DFT results

Within r2SCAN+rVV10, AsCl2K5S4 [Amm2] is found to have an E(VB) − E(VB−1) of 0.17 eV.